Crystal; Space group; Case; Functional; Remark; Result
a-GaZnO (Ga:Zn = 1:2); -; "Zn atom (bonded to 4 O; 3.17 Å from the defect) at an O vacancy holding two H (charge 0; as two H on metals; the missing O was bonded to 2 Ga and 1 Zn; nearest metals Zn at 1.7 Å, Ga at 2.3 Å, Ga at 2.3 Å, Zn at 3.4 Å and Ga at 3.4 Å)"; r²SCAN; "such values missed their lab check; a learned potential made the glass"; "quadrupole coupling C_Q of ⁶⁷Zn -16.8 MHz; field-gradient asymmetry η 0.06"
Ga2O3 (amorphous); -; "O atom (bonded to 3 Ga; 2.86 Å from the defect) at an O vacancy holding one H (charge +1; as H on metal; the missing O was bonded to 3 Ga; nearest metals Ga at 1.9 Å, Ga at 2.2 Å, Ga at 2.2 Å, Ga at 3.2 Å and Ga at 3.4 Å)"; r²SCAN; "such values missed their lab check; a learned potential made the glass"; "quadrupole coupling C_Q of ¹⁷O 5.76 MHz; field-gradient asymmetry η 0.13"
Al–Sb bond oxidation in AlCl2(H2O)-SbH2 (AlSb cluster model) by aqueous H2O2; -; 3 further explicit waters, etchant at 1 mol/L, multistep oxidation; ωB97M-V/SMD//B3LYP-D4; "this method missed its lab check; includes the metal's uptake of water; the metal may hold too few waters"; "Gibbs energy of the reactant complex relative to the separated reactants (25 °C) 2.9 kJ/mol; Gibbs energy of the first transition state relative to the separated reactants (Al-O forms, 25 °C) 17.0 kJ/mol; Gibbs energy of the intermediate relative to the separated reactants (with the bond whole and a new group other than water on the metal, 25 °C) 10.4 kJ/mol; Gibbs energy of the second transition state relative to the separated reactants (Sb-O forms, Al-Sb breaks, O-O breaks and H transfer, 25 °C) 44.1 kJ/mol; Gibbs energy of the product complex relative to the separated reactants (25 °C) -437.6 kJ/mol"
unsupported (001) nanosheet comprising 6 cationic layers of orthorhombic Pca21-Hf0.5Zr0.5O2; -; polar axis c, Hf and Zr in alternate planes, 1×2 cell, with 2 × (OH⁻ added on the positive face and H⁺ added on the negative face), doped with 2 Sc for Hf and 1 O vacancy per 53 Å² cell, dopants in the middle layers; r2SCAN+rVV10; "not checked against measurements; includes a rearrangement of a face; sensitive to the arrangement of H; its sign can depend on which middle layer the dopants took"; change on doping in the vacuum-level step (polarization's positive face minus polarization's negative face) -1.25 eV
m-HfO2; -; pair made of a C-on-O substitution and a Sc-on-Hf substitution, charge +1, spin 1, on the O site with 3 Hf at a mean 2.08 Å, about C1 symmetry; DD-PBE0 on HSE06 geometries; the ground state is unsure; "net spin on all the C atoms 1.21 electrons; net spin on all the Hf atoms 0.17 electrons; net spin on all the O atoms 0.52 electrons; net spin on all the Sc atoms 0.10 electrons"
bare θ-TaN(0001), ending in Ta; -; "surface Ta atom (bonded to 3 N, and to O of the adsorbate; level with the adsorbate-free surface's top heavy atom) beside reacted EtOH (split into C2H5O (on Ta) and H (on Ta)), coverage 1.12 per nm²"; PBEsol ΔSCF on r2SCAN+rVV10 geometries; "its lab check passed, but had no case like this; the surface is metastable, as it has a lower form; its calibration, in a metal, may not carry over; other products may be lower"; core-level Ta 4f7/2 binding energy (from the Fermi level, calibrated to one measured line) 22.85 eV
amorphous In-Ga-Zn oxide (In:Ga:Zn = 4:2:3); -; "In atom (with a share of the trapped electrons; neighbours O at 2.08, 2.15 and 2.16 Å; nearest metal In at 2.83 Å; 4.87 Å from the defect) at interstitial H (charge -1; as a hydroxyl; nearest metals Zn at 2.4 Å, In at 2.7 Å, In at 2.8 Å, In at 2.8 Å and Ga at 3.4 Å)"; HSE06 ΔSCF on r2SCAN geometries; "not checked against measurements; a learned potential made the glass; it may ionize in a larger cell; metals trap two of the electrons, and in HSE06 such forms are almost never as stable as charge +1; includes a lasting rearrangement of the glass; without the cell's charged background, about 0.2 eV higher per unit of positive charge"; core-level In 3d binding-energy shift (relative to its element's mean in the defect-free film) -0.52 eV
bimolecular gas-phase abstraction step SiCl3 + MoOCl3 → SiCl4 + MoOCl2; -; -; ωB97M-V//ωB97X-D3(BJ); -; "Eckart tunneling factor at the highest transition state (100 °C) 1; Eckart tunneling factor at the highest transition state (200 °C) 1; Eckart tunneling factor at the highest transition state (300 °C) 1; Eckart tunneling factor at the highest transition state (400 °C) 1"
amorphous In-Ga-Zn-O (In:Ga:Zn = 10:1:1); -; O atom (bonded to 3 In at 2.04 to 2.11 Å), defect-free, quenched sample 5; HSE06 on r2SCAN geometries; "such values missed their lab check; a learned potential made the glass"; quadrupole coupling C_Q of ¹⁷O -3.86 MHz
the gas-phase ion-pair formation e⁻ + MoCl3(OEt) → MoCl3⁻ + OEt⁺ (rearranged) + e⁻; -; -; CCSD(T)//ωB97X-D3(BJ); not checked against measurements; thermochemical threshold energy at 0 K 7.22 eV
AlAs; F-43m; Be_Al substitutional defect at a 30° Shockley partial with Al core, Burgers vector 1/6⟨112⟩, line along ⟨110⟩, glide plane (111), core structure: glide set, with its core atoms paired along the line, one defect per 16.1 Å of line; r²SCAN; -; "distance from Be to its nearest atom (at the core, charge +1) 2.19 Å; Löwdin charge of Be (at the core, charge +1) 1.35 e; distance of its best site from the core's centre (charge +1) 0.6 Å; excess Voronoi volume of its best site in the clean core (charge +1) 1.9 %"
isolated Zr adatom at a close-packed step edge of W(110); -; -; r2SCAN+rVV10; the slab's magnetism may be an artefact; "distance to the nearest W atom (at the step's foot) 2.73 Å; Bader charge (at the step's foot) 1.04 e; magnitude of its Hirshfeld spin moment (at the step's foot) 0.01 μB"
Si(100)-(2×1), with one I on each dimer atom; -; etch step (*Si)2(*SiI)SiI + F2(g) → (*Si)2SiIF + *SiIF (F2 breaking the Si-Si dimer bond), 1.18 nm² cell; HSE06-D3(BJ)//r2SCAN+rVV10; "a ligand bridges two atoms, which the equation doesn't show; includes the strain of a crowded layer; its k-points omit Γ, so the gap may be too wide"; "calculated gap of the thin slab with its surface states (after the step, with any gaseous product gone) 1.84 eV; highest occupied level of the slab (after the step, with any gaseous product gone, relative to vacuum) -5.84 eV; lowest unoccupied level of the slab (after the step, with any gaseous product gone, relative to vacuum) -4.00 eV"
gas-phase dissociation YCl2(NMe2) → YCl2 + NMe2; -; -; CCSD(T)//ωB97X-D3(BJ); not checked against measurements; bond dissociation energy at 0 K 3.88 eV
Ge vacancy near the SiO2/relaxed Si0.25Ge0.75(001) interface; -; 3.3 Å into the Si0.25Ge0.75 from interface 2, at a site bonded to 3 Ge + 1 Si; HSE; "one site in one model; one charge is only metastable; a nearby site is lower; a lower state of another sort isn't counted; this method missed its lab check"; "vertical level above valence band of Si0.25Ge0.75 (charge -2 to -3) 1.17 eV; relaxation energy after the vertical transition (charge -2 to -3) 0.03 eV; vertical level above valence band of Si0.25Ge0.75 (charge -3 to -2) 1.00 eV; relaxation energy after the vertical transition (charge -3 to -2) 0.14 eV; mass-weighted displacement ΔQ between the charge states (-2/-3) 5.4 amu^½ Å"
boron-doped diamond (Fd-3m, 3.12% of C sites substituted, 5.5×10²¹ cm⁻³); -; periodic array of neutral dopants, at the undoped r2SCAN lattice, no spin-orbit coupling; HSE06 on r2SCAN geometries; not checked against measurements; "band velocity relative to the undoped band's (corrected for the array's band folding, at the Fermi surface) 1.01; spectral weight kept by the unfolded band (at the Fermi surface) 84 %; share of the band on B (at the Fermi surface) 8.4 %; share of the band on the replaced atom before doping (at the Fermi surface) 3.1 %"
InP; F-43m; ordered Sb-for-P substitution (1 per 8 P sites), neutral In8P7Sb cell of symmetry F-43m; r²SCAN; -; mean lattice constant a (of the host's cell) 5.989 Å
SiMe3(NHSiMe3) adsorbed on fluorinated anatase TiO2(101), with 5.2 terminal F and 5.2 bridging F per nm²; -; coverage 0.86 per nm², intact; RPBE-D3//r2SCAN+rVV10; "not checked against measurements; the gap nearly closes, so it's sensitive to the cell and method"; adsorption energy (negative if bound) -0.77 eV
Si vacancy close to the Si(001)/SiO2 interface in model no. 3; -; 7.6 Å into the Si from interface 1, at a site bonded to 4 Si; HSE; "one site in one model; this method missed its lab check"; "effective correlation energy U (charge +1) 0.38 eV; effective correlation energy U (charge 0) 0.52 eV; effective correlation energy U (charge -1) 0.28 eV"
wurtzite AlN with Zn on 16.7% of the cation sites and Zr on 16.7% of the cation sites; -; (0001) film at -2% biaxial strain, one quasi-random Al32Zn8Zr8N48 cell, lowest unconstrained path found for polarization reversal in 48 formula units; HSE06 on r2SCAN+rVV10 geometries; -; calculated band gap (at the transition state) 2.83 eV
rutile SnO2; -; Ag-on-Sn substitution, net spin 1 μB at charge 0 and 2 μB at charge -1; HSE; such values missed their lab check; "relaxation energy (charge 0, from the geometry of charge -1) 0.79 eV; Huang Rhys factor (charge 0, from the geometry of charge -1) 15; effective phonon energy (charge 0, along the 0/-1 configuration coordinate) 46 meV; relaxation energy (charge -1, from the geometry of charge 0) 0.90 eV; Huang Rhys factor (charge -1, from the geometry of charge 0) 17; effective phonon energy (charge -1, along the 0/-1 configuration coordinate) 46 meV"
c-In2O3; -; Mn-on-In substitution, C2-symmetric In site, charge +2, 2 unpaired electrons, no free-carrier scattering, 1e20 defects/cm³; PBEsol (partly with r2SCAN force constants) + T-matrix and Boltzmann transport; "the same calculation in r2SCAN missed its lab check on dopants that give free carriers; the defect's scattering is probably a little low; leaves out scattering by the defect's spin or reorientation"; "lattice thermal conductivity at 300 K (free paths limited by boundaries to 20 nm) 3.18 W/(m K); lattice thermal conductivity at 300 K (free paths limited by boundaries to 100 nm) 5.18 W/(m K); lattice thermal conductivity at 300 K (free paths limited by boundaries to 1000 nm) 8.76 W/(m K)"
HCOOH* → COOH* + H* on Mo(110) already carrying 4.5 × 10¹⁴ N(CH3)2/cm²; -; 1.12 nm² cell; harmonic transition-state theory on rev-vdW-DF2; "this method missed its lab check on clean surfaces' barriers; the layer rearranges into a higher form than its reference, and a lower one may exist; any barrier to entering the layer is left out"; log10 of the reaction probability per collision from the gas (300 °C, if the layer doesn't block it) 0.0
WSi2; I4/mmm; freestanding 1.14-nm-thick (110)-oriented thin film, 5 atomic layers, with 5.6 H atoms/nm² adsorbed in an ordered layer on the top face; RPBE on rescaled r2SCAN geometries; this method missed its lab check on elements' work functions; work function (mean of the top and bottom faces) 4.64 eV